Calculated properties

According to r2SCAN meta-GGA, an H atom (neighbours Zn at 1.81 Å (which has 4 O), Zn at 1.94 Å (4 O); nearest O at 2.32 and 2.58 Å) with the most spin in its sphere at interstitial H (charge 0; as H on metal; nearest metals Zn at 1.8 Å, Zn at 1.9 Å, Ga at 2.5 Å, Zn at 2.8 Å and Ga at 3.2 Å) in amorphous InGaZnO4 (cooled at 3 K/ps) (remark: a learned potential made the glass; the structure isn't a minimum in HSE06; this form is never the stable one in HSE06) has an isotropic ¹H hyperfine coupling of 779 MHz, a principal ¹H hyperfine value (smallest in size) of 778 MHz, a principal ¹H hyperfine value (middle in size) of 779 MHz and a principal ¹H hyperfine value (largest in size) of 781 MHz.